[rev-vdW-DF2] reaction Ni(Me-amd)* → Ni* + Me-amd* on Si-terminated NiSi2(111) precovered with 15.6 Si per nm², 1.15 nm² cell, Me-amd: N,N'-dimethylacetamidinate (remark: the surface itself rearranges; the layer rearranges into a lower form than its reference): Ni–N distance in the transition state, breaking bond = 2.68 Å, imaginary frequency of the transition state (magnitude, rigid slab) = 90 cm^-1, Q_ads^TS (Bader, net) = -0.94 e, ZPE correction to the forward barrier = -0.03 eV